Computed values

Task: estimate the vdW-DF3-opt2 result for Rh3NiAl6 [No. 156].
Answer: D(E) averaged from about 0.4 eV below to about 0.4 eV above EF 0.466 states/eV per atom